Computed values

| compound | symmetry | method | volume per atom [Å3/atom] |
|---|---|---|---|
| orthorhombic Fe-Pt-Ni compound FePtNi2 | Pmmm, #47 | DFT (PBEsol) | 11.9 |